Calculated properties

| Crystal | Symmetry | Case | Theory | Remark | Harmonic wavenumber [cm-1] |
|---|---|---|---|---|---|
| aminated monoclinic HfO<sub>2</sub>(001) with 3.8 bridging NH<sub>2</sub> and 3.8 bridging OH per nm² | - | band of the twist of NH2 bonded to two Hf (mixed with the wag of NH2 bonded to two Hf; one mode per cell) at the reacting site before the step N-H* + SiMe3(NMe2) → N-SiMe3* + HNMe2, slab model with a cell area of 1.1 nm² | PBEsol | such values missed their lab check in r2SCAN+rVV10; less sure, as it couples to atoms that were held | 664 |
| α-cristobalite SiO<sub>2</sub>(101) slab bearing 4.9 single silanols (≡Si-OH) per square nanometer of surface | - | band of the Hf-O stretch of OH bonded to Hf (mixed with the motion of the slab's own bonds; the higher in wavenumber of 2 such; one mode per cell) at the reacting site after the step Hf-O-H* + SiH(NMe2)3 → Hf-O-SiH(NMe2)2* + HNMe2 (earlier: HfCl4 binds at O-H and loses Cl as HCl, then H2O replaces the grafted group's Cl with OH, releasing HCl (three times)), slab model with a cell area of 1.6 nm² | PBEsol | such values missed their lab check in r2SCAN+rVV10; the product may have lower forms; less sure, as it couples to atoms that were held | 662 |
| bare amorphous InGaZnO4 | - | band of the Al-O stretch of O bonded to Al and Ga (mixed with the Ga-O stretch of O bonded to Al and Ga; one mode per cell) at the reacting site after the step AlMe2* → AlMe* + Me* (earlier: AlMe3 monomer dissociates at its bond to Me), 1.2 nm² cell | PBEsol | such values missed their lab check in r2SCAN+rVV10; one small patch, and a learned potential made the glass; the product may have lower forms | 922 |
| α-Al2O3 | R-3c | C on O's site next to N on O's site, charge +1, C1 symmetry, local vibrational mode: the only one, mainly a stretch of N-C | HSE06 at r2SCAN's lattice | its lab check passed, but had no case like this; the ground state's spin is unsure | 1280 |